Nb4N5 (I4/m), Y as a dilute alloying solute
functional: r2SCAN meta-GGA
E_sol(Y_Nb): -2.90 eV
solution energy of Y on the Nb site at saturation: 1.53 eV
relaxation volume of Y on the Nb site: 7.6 Å^3
binding energy E_bind of the Y–vacancy pair (Y on the Nb sublattice): 0.36 eV